Simulation summary

Ni (Fm-3m, no. 225)
functional: r2SCAN meta-GGA
stiffness matrix element C12: 182.2 GPa
stiffness matrix element C44: 146.5 GPa
maximum atom-resolved spin moment: 0.721 Bohr magnetons
Poisson's ratio from the Hill-averaged bulk and shear moduli: 0.296
longitudinal sound velocity v_l (polycrystalline): 6.312 km s⁻¹
speed of sound (shear waves, polycrystal): 3.396 km s⁻¹
experimental value: C12 = 147.3 GPa (cubic, single crystal, 298 K), C44 = 125 GPa (single crystal, 300 K), ordered moment = 0.6 μB (fcc, for Ni, 0 K, neutron diffraction), Poisson's ratio = 0.312 (polycrystal, 293 K, soft), longitudinal speed of sound = 5.63 km/s (polycrystal, 293 K), transverse speed of sound = 3 km/s (approximate)

In2GaAl3N6 (Cm, no. 8), (001) in-plane biaxial strain of -2.25%
functional: HSE06@PBE
calculated E_g: 2.91 eV

InSbTe3 (R3m)
functional: PBE+D3(BJ)
unscreened plasma energy averaged over polarisation directions: 1.502 eV
Drude ħω_p (c-axis component): 1.551 eV
ρ_0λ averaged over transport directions: 101.1 10⁻¹⁶ Ω m²
product of resistivity and electron mean free path in the ab plane: 102.2 10⁻¹⁶ Ω m²
ρλ along the c-axis: 98.84 10⁻¹⁶ Ω m²

K2Fe2Nb4O13 (C2/m, no. 12)
functional: r2SCAN meta-GGA
total magnetic moment per atom: 0.38 μB per atom

Mo4SSeTe6 (P3m1, no. 156), +0.75% uniaxial strain parallel to [11-20]
functional: rev-vdW-DF2
lattice parameter a: 3.461 Å
c: 27.37 Å
density ρ: 7.341 g cm⁻³
nearest-neighbor distance averaged over all atoms: 2.650 Å
shortest Se nearest-neighbour distance: 2.565 Å
maximum distance from Se to its first-shell neighbors: 2.571 Å

Cd3ZnS4 (Pm, no. 6)
functional: Stillinger-Weber (force field)
volume per atom: 23.5 Å3/atom

Al3BSb2As2 (Pmm2)
functional: SevenNet-0 (machine-learned potential)
softest optical mode frequency at q = 0 (negative if unstable): 57.75 1/cm

VLiI2F (P2/m)
functional: GGA-PBEsol
mean bond length between the Li site and its 4 nearest neighbours: 2.885 Å